Within binary-encounter-Bethe (BEB) theory on G0W0 levels//ωB97X-D3(BJ), gaseous AlMe2(nPr) (name: dimethyl(propyl)aluminium) (remark: not checked against measurements) is found to have an electron ionization (EI) cross-section peak energy of 68 eV. Within r2SCAN+rVV10//rev-vdW-DF2, the elementary step Ru(CO)5* → Ru(CO)4* + CO* over Ru(0001) in the presence of 7.5 preadsorbed NH species per nm² (A = 1.59 nm²) (remark: the same calculation in rev-vdW-DF2 missed its lab check on clean surfaces' barriers; the layer has a lower arrangement that the search missed) is found to have a ΔE_a,app (covered − clean), with gas-phase reference states of 0.34 eV. N on O's site in amorphous Ga-Zn oxide (Ga:Zn = 1:2) (mean over sites) was studied in r²SCAN (remark: a learned potential made the glass; not checked against measurements, and a related check on crystals missed), where its ε(+1/-1) − E_v equals 0.54 eV. Within rev-vdW-DF2//r2SCAN+rVV10, the reaction Pd(OH)2* → Pd vacancy + Pd(OH)2(g) at a top Pd atom (originally bonded to 4 Cl) on (110) facet of α-PdCl2 (cell area 1.55 nm²) (remark: not checked against measurements) is found to have an energy to desorb the etch product of 4.75 eV. Within r²SCAN, Cl_O in amorphous In-Ga-Zn-O (In:Ga:Zn = 1:4:1) (fourfold oxygen site, bonds of 1.96 and 1.98 Å to Zn, 2.02 Å to Ga and 2.17 Å to In before defect formation) (remark: a learned potential made the glass; not checked against measurements; one site in one model) is found to have a Fermi level, counted upwards from the conduction band minimum, at which the ion takes two electrons and parts into a neutral O vacancy and a distant ion (charge +1) of 0.57 eV. An O atom (bonded to 3 In; 3.54 Å from the defect) at an O vacancy holding one H (charge -1; as H on metal; the missing O was bonded to 1 In, 1 Ga and 2 Zn; nearest metals Zn at 1.3 Å, Ga at 1.9 Å, Zn at 1.9 Å, In at 2.6 Å and Ga at 3.2 Å) in amorphous InGaZnO4 cooled from the melt at 3 K/ps was studied in r²SCAN (remark: such values missed their lab check; a learned potential made the glass; it may ionize in a larger cell; metals trap two of the electrons, and in HSE06 such forms are almost never as stable as charge +1), where its ¹⁷O NMR quadrupolar coupling parameter C_Q equals 3.95 MHz and its quadrupolar asymmetry equals 0.52. Within TASK, a silicon vacancy close to the Si(001)/HfO2 interface (4.6 Å into the Si from interface 2, the lower (001) face of Si against HfO2, at a site bonded to 4 Si) (remark: one site in one model; the same calculation in HSE06 missed its lab check) is found to have an effective correlation energy U_eff at charge state +1 of -0.24 eV. Within LC-ωPBE-D3(BJ)/SMD//B3LYP-D4, Si-O bond breaking by acid hydrolysis (H3O⁺, aqueous) in the Si(OH)F2-OSiH3 cluster model of SiO2 (2 added explicit waters, c(etchant) = 1 mol/L, along the associative path) (remark: this method missed its lab check; probably too high, as the hydronium must stay beside the bond) is found to have a maximum Gibbs energy rise from the reactants or any minimum to a later transition state at 25 °C of 75.2 kJ mol⁻¹ and a log10 of the per-bond transition state theory rate in s⁻¹ at 25 °C in 1 M etchant of -0.4. Within harmonic transition-state theory on rev-vdW-DF2, the reaction Ti(CH3CH(CH3)O)2* + H* → Ti(CH3CH(CH3)O)* + CH3CH(CH3)OH* on Si/Ti-terminated Ti5Si3(0001) (remark: this method missed its lab check on barriers; the program warned about an electronic state) is found to have a log10 of the forward rate coefficient in s⁻¹ per surface site at 200 °C, for unit coverages of the reactants of -19.7, a log10 of the forward rate coefficient in s⁻¹ per surface site at 300 °C, for unit coverages of the reactants of -13.8, a log10 of the forward rate coefficient in s⁻¹ per surface site at 400 °C, for unit coverages of the reactants of -9.7 and a log10(k_rev/s⁻¹) at 300 °C, per site at unit coverages of 8.1. the reaction Cu(acac)2* → Cu(acac)* + acac* on Al-terminated θ-CuAl2(001) (acac: acetylacetonate) was studied in optB88-vdW//rev-vdW-DF2 (remark: this method puts whole depositions too far uphill; the surface itself rearranges), where its reaction energy at infinite separation of the adsorbed species equals -1.62 eV. The F(i)-Sn(Ga) associate in GaN (charge +1, spin 1/2, about C1 symmetry, nucleus: Ga with 4 N at 1.94 to 1.95 Å, 1.95 Å from the atom with the most spin) was studied in DD-PBE0 on HSE06 geometries (remark: the isotropic part lacks core polarization), where its ⁶⁹Ga isotropic hyperfine coupling equals -72.3 MHz and its axial hyperfine coupling constant b of ⁶⁹Ga (with A∥ = a + 2b) equals -1.78 MHz. HCOO adsorbed on Mo(321) precovered with 3.0 (CH3)3CN per nm² (1.67 nm² cell) was studied in RPBE//rev-vdW-DF2 (remark: the same calculation in rev-vdW-DF2 missed its lab check on clean surfaces; the layer rearranges into a higher form than its reference, and a lower one may exist; the layer has a lower arrangement that the search missed; the search may have missed a lower arrangement of the layer), where its formation energy (gas-phase references: H2O, CH4, H2) equals 1.04 eV. Within r²SCAN, a Zn atom (bonded to 4 O; 3.63 Å from the defect) at interstitial H (charge -1; as H on metal; nearest metals Zn at 1.7 Å, Ga at 1.8 Å, Zn at 3.1 Å, Zn at 3.2 Å and Ga at 3.2 Å) in amorphous Ga-Zn mixed oxide with a molar Ga-to-Zn ratio of 1:1 (remark: such values missed their lab check; a learned potential made the glass; usually not the lowest form at this charge; the sign means little, as η is near 1) is found to have a zinc-67 quadrupolar coupling C_Q of -29.8 MHz and a quadrupolar asymmetry of 0.99. Within PBEsol on r2SCAN+rVV10 geometries, SrZrO3 (perovskite, 8 f.u.) with In-for-Zr substitution (×1) and interstitial H (×1) (zero-stress geometry in P1, lowest-energy atomic arrangement found, axes chosen so that a_pc ≤ b_pc ≤ c_pc) (remark: this method missed its lab check) is found to have an optical dielectric constant along the a axis of 4.58, a high-frequency relative permittivity ε_∞ in the b direction of 4.58 and an optical permittivity ε_∞ along c of 4.51. Au on Si's site next to interstitial C in diamond cubic Si in Fd-3m (net spin 0 μB at charge -1 and 1 μB at charge -2) was studied in HSE06 (remark: the same atoms are lower as another defect; the spin is unsure; may be a broken-symmetry spin state), where its ε(-1/-2) − E_v equals 1.05 eV and its E_c − ε(-1/-2) equals 0.09 eV. Ir(Zr) in monoclinic ZrO2 in P2_1/c, monoclinic (spin magnetic moments of 2 and 1 μB in charge states +1 and 0, respectively) was studied in HISS (remark: the spin is unsure), where its offset ΔQ of the potential energy curve minima for charge states +1 and 0 equals 1.59 amu^½ Å and its largest atomic displacement between the +1 and 0 charge states equals 0.11 Å.